Calculated properties

crystal  system  method  remark  zero-point energy [eV]
gaseous Ru(CO)3(NCMe)⁻  doublet, rearranged, anion of: (acetonitrile)tricarbonylruthenium  ωB97X-D3(BJ)  -  1.933
gaseous Ge(NH2)(dmamp)  name: amido(1-dimethylamino-2-methyl-2-propoxo)germanium  ωB97X-D3(BJ)  -  6.198
gaseous MoO2H(iPr-amd)⁻  doublet, anion of: (N,N'-diisopropylacetamidinato)hydridodioxomolybdenum  ωB97X-D3(BJ)  -  7.004
gaseous Hf(NMe2)3(O2CH)⁻  doublet, anion of: tris(dimethylamido)(formato)hafnium  ωB97X-D3(BJ)  the ion is at best metastable  7.210